{"formula": "rutile GeO2", "sg": "P4_2/mnm", "case": "Tc_Ge center, charge +2, spin 1/2, about D2h symmetry, nucleus: Ge with 6 O at 1.85 to 1.99 Å, 3.5 Å from the atom with the most spin, mean of 4 alike", "xc": "DFT-HSE06", "remark": "the isotropic part lacks core polarization", "⁷³Ge Fermi contact hyperfine interaction [MHz]": -3.30, "b(⁷³Ge) (hyperfine tensor with A∥ = a + 2b) [MHz]": -0.33}
{"formula": "diamond-cubic Ge", "sg": "Fd-3m", "case": "Ru on Ge's site, at the measured lattice, charge -1, spin 1/2, about C3v symmetry, nucleus: Ge with 4 Ge at 2.44 to 2.45 Å, 6.1 Å from the atom with the most spin, mean of 3 alike", "xc": "DFT-HSE06", "remark": "sensitive to the k-mesh; rough, as it's sensitive to the k-mesh; the isotropic part lacks core polarization", "⁷³Ge Fermi contact hyperfine interaction [MHz]": -21.9, "b(⁷³Ge) (hyperfine tensor with A∥ = a + 2b) [MHz]": -0.56}